a mean-field microkinetic model on rev-vdW-DF2 (worse than guessing on published processes) predicts that thermal ALD of Rh on Rh(111) from Rh(acac)(cod), then chd (doses: 10 Pa for 2 s then 100 Pa for 10 s, with 5 s purges, acac: acetylacetonate, chd: 1,3-cyclohexadiene, cod: 1,5-cyclooctadiene) (remark: this model missed its lab check; the model has no sink for the precursor's carbon, so any that stays limits growth; no growth of Rh, with solid C favoured; that may be false, as this functional puts deposition too far uphill; not yet steady) has a net Rh growth per cycle (100 °C) of 0.00 atoms/nm².